With r2SCAN, we obtain for GeSn3O8 [C2/m] an isotropic aggregate V_S of 3.973 km/s and a Θ_D (elastic) of 586.8 K.
Calculations on Ge3N4 [I-43d] with RPBE yield a calculated min. direct gap of 2.185 eV.